Computed values

At the HSE06 level, Rb4Th2(P2Se6)3 (P-1) shows a calculated E_gap of 2.3 eV.